Task: estimate the BEEF-vdW on rescaled rev-vdW-DF2 geometries result for subsurface interstitial C under the Ir(100) surface (1.7 C atoms/nm², most stable site up to 2.15 Å deep) (remark: the same calculation in rev-vdW-DF2 missed its lab check on pure metals; the real surface reconstructs, unlike this one).
Answer: E$_{abs}$ (C reference: CH$_4$(g) − 2 H$_2$(g), exothermic if < 0) 3.39 eV and energy relative to adsorbed C 2.35 eV

Q: What does BEEF-vdW on rescaled rev-vdW-DF2 geometries give for an interstitial F atom beneath the C54-TiSi$_2$(111) surface with Si termination (axes a < b < c, 1.5 F atoms/nm², most stable site up to 2.15 Å deep) (remark: the same calculation in rev-vdW-DF2 missed its lab check on pure metals; the clean surface is partly reconstructed)?
A: The reaction energy for HF(g) → F(absorbed) + ½ H$_2$(g) (negative if exothermic) is 2.13 eV and the energy relative to adsorbed F is 3.31 eV.

Task: estimate the BEEF-vdW on rescaled rev-vdW-DF2 geometries result for subsurface H_i in Rh(111) (H coverage of 1.8 atoms/nm², most favorable site at most 2.15 Å beneath the surface) (remark: the same calculation in rev-vdW-DF2 missed its lab check on pure metals).
Answer: ΔE$_{abs}$ for ½ H$_2$(g) → H(abs) (exothermic negative) 0.37 eV and energy relative to adsorbed H 0.69 eV

Q: What does BEEF-vdW on rescaled rev-vdW-DF2 geometries give for subsurface interstitial H under the Al/Ni-terminated NiAl(110) surface (1.4 H atoms/nm², most stable site up to 2.15 Å deep) (remark: the same calculation in rev-vdW-DF2 missed its lab check on pure metals)?
A: The ΔE$_{abs}$ for ½ H$_2$(g) → H(abs) (exothermic negative) is 0.80 eV and the energy relative to adsorbed H is 0.96 eV.

Q: What does r2SCAN+rVV10 on rescaled rev-vdW-DF2 geometries give for subsurface B interstitial at the Al-terminated RuAl(100) surface (1.4 B/nm², most stable site at a depth of 2.15–4.3 Å) (remark: the same calculation in rev-vdW-DF2 missed its lab check on pure metals)?
A: The E$_{abs}$(B) vs. BH$_3$(g) − 3/2 H$_2$(g) (exothermic if < 0) is -0.05 eV and the energy relative to adsorbed B is -0.80 eV.

Task: estimate the BEEF-vdW on rescaled rev-vdW-DF2 geometries result for subsurface F_i in W(110) (F coverage of 1.8 atoms/nm², most favorable site at most 2.15 Å beneath the surface) (remark: the same calculation in rev-vdW-DF2 missed its lab check on pure metals).
Answer: reaction energy for HF(g) → F(absorbed) + ½ H$_2$(g) (negative if exothermic) 4.84 eV and energy relative to adsorbed F 6.00 eV